Calculated properties

Zr₀.₈Ga₀.₂O₁.₉ in contact with 4H-SiC
functional: dielectric-dependent PBE0
remark: a learned potential made the glass
calculated insulator gap: 5.533 eV

Hf₀.₆La₀.₄O₁.₅₄N₀.₁₇ in contact with 4H-SiC
functional: dielectric-dependent PBE0
remark: a learned potential made the glass
calculated insulator gap: 4.841 eV

Ga₀.₈Ba₀.₂O₁.₄ in contact with 4H-SiC
functional: dielectric-dependent PBE0
remark: a learned potential made the glass
calculated insulator gap: 5.282 eV

Al₀.₇Ge₀.₃O₁.₆₅ in contact with germanium
functional: dielectric-dependent PBE0
remark: a learned potential made the glass; this method failed its lab check
calculated insulator gap: 6.655 eV

LaSmO₃ in contact with gallium nitride
functional: dielectric-dependent PBE0
remark: a learned potential made the glass; 4f levels left out
calculated insulator gap: 5.289 eV

Hf₀.₅Ti₀.₅O₁.₄₅N₀.₃₆ in contact with gallium nitride
functional: dielectric-dependent PBE0
remark: a learned potential made the glass
calculated insulator gap: 4.006 eV

Be₀.₇Y₀.₃O₁.₁₅ in contact with monolayer molybdenum disulfide
functional: dielectric-dependent PBE0
remark: a learned potential made the glass; this method failed its lab check
calculated insulator gap: 6.943 eV

amorphous MgSnO3 on Ge
functional: dielectric-dependent PBE0
remark: a learned potential made the glass; this method failed its lab check
calculated insulator gap: 4.000 eV

Al₀.₉Pr₀.₁O₁.₅ in contact with 4H-SiC
functional: dielectric-dependent PBE0
remark: a learned potential made the glass; 4f levels left out
calculated insulator gap: 6.989 eV

amorphous Al2O3 on SiGe
functional: dielectric-dependent PBE0
remark: a learned potential made the glass; this method failed its lab check
calculated insulator gap: 7.250 eV

Ga₀.₈Y₀.₂O₁.₅ in contact with 4H-SiC
functional: dielectric-dependent PBE0
remark: a learned potential made the glass
calculated insulator gap: 4.906 eV

Sc₀.₈Zr₀.₂O₀.₉₇N₀.₄₂ in contact with 4H-SiC
functional: dielectric-dependent PBE0
remark: a learned potential made the glass
calculated insulator gap: 4.005 eV

Sc₀.₉Zr₀.₁O₁.₅₅ in contact with silicon
functional: dielectric-dependent PBE0
remark: a learned potential made the glass; this method failed its lab check
calculated insulator gap: 5.824 eV

B₂Ca₂O₅ in contact with gallium nitride
functional: dielectric-dependent PBE0
remark: a learned potential made the glass
calculated insulator gap: 7.247 eV

Sc₀.₆Al₀.₄O₁.₅ in contact with 4H-SiC
functional: dielectric-dependent PBE0
remark: a learned potential made the glass
calculated insulator gap: 6.452 eV

Zn₀.₉Hf₀.₁O₁.₁ in contact with gallium nitride
functional: dielectric-dependent PBE0
remark: a learned potential made the glass
calculated insulator gap: 3.379 eV

amorphous Zr1O1.22N0.52 on Si3Ge
functional: dielectric-dependent PBE0
remark: a learned potential made the glass; this method failed its lab check
calculated insulator gap: 3.942 eV

amorphous Nd0.7P0.3O1.8 on GaN
functional: dielectric-dependent PBE0
remark: a learned potential made the glass; 4f levels left out
calculated insulator gap: 6.358 eV

Hf₀.₈Zr₀.₂O₁.₇₁N₀.₁₉ in contact with gallium nitride
functional: dielectric-dependent PBE0
remark: a learned potential made the glass
calculated insulator gap: 5.285 eV

Al₀.₅Mg₀.₅O₁.₀₇N₀.₁₂ in contact with 4H-SiC
functional: dielectric-dependent PBE0
remark: a learned potential made the glass
calculated insulator gap: 5.487 eV

Ti₀.₈Al₀.₂O₁.₉ in contact with gallium nitride
functional: dielectric-dependent PBE0
remark: a learned potential made the glass
calculated insulator gap: 4.718 eV

Ga₀.₉Si₀.₁O₁.₅₅ in contact with SiGe
functional: dielectric-dependent PBE0
remark: a learned potential made the glass; this method failed its lab check
calculated insulator gap: 5.165 eV

Sc₀.₆Y₀.₄O₁.₅ in contact with gallium nitride
functional: dielectric-dependent PBE0
remark: a learned potential made the glass
calculated insulator gap: 5.809 eV

Lu₀.₇Zr₀.₃O₁.₆₅ in contact with 4H-SiC
functional: dielectric-dependent PBE0
remark: a learned potential made the glass
calculated insulator gap: 5.822 eV

La₀.₉Be₀.₁O₁.₄₅ in contact with 4H-SiC
functional: dielectric-dependent PBE0
remark: a learned potential made the glass
calculated insulator gap: 5.266 eV

B₀.₇Al₀.₃O₁.₅ in contact with 4H-SiC
functional: dielectric-dependent PBE0
remark: a learned potential made the glass
calculated insulator gap: 9.243 eV

tantalum pentoxide in contact with InGaP₂
functional: dielectric-dependent PBE0
remark: a learned potential made the glass; this method failed its lab check
calculated insulator gap: 5.679 eV

Ga₀.₇Si₀.₃O₁.₆₅ in contact with 4H-SiC
functional: dielectric-dependent PBE0
remark: a learned potential made the glass
calculated insulator gap: 6.033 eV

La₀.₆Y₀.₄O₁.₅ in contact with gallium nitride
functional: dielectric-dependent PBE0
remark: a learned potential made the glass
calculated insulator gap: 5.299 eV

Zr₀.₆Al₀.₄O₁.₈ in contact with 4H-SiC
functional: dielectric-dependent PBE0
remark: a learned potential made the glass
calculated insulator gap: 6.079 eV

Al₀.₇Ca₀.₃O₁.₃₅ in contact with SiGe₃
functional: dielectric-dependent PBE0
remark: a learned potential made the glass; this method failed its lab check
calculated insulator gap: 6.869 eV

amorphous B0.7Dy0.3O1.5 on Si
functional: dielectric-dependent PBE0
remark: a learned potential made the glass; this method failed its lab check; 4f levels left out
calculated insulator gap: 8.078 eV